PET-OMAD-S (machine-learned potential) run on orthorhombic InGa₃Al₂N₆ in C222, #21, biaxial ε∥ = -2%, (001) plane finished: atomic volume = 11 Å³/atom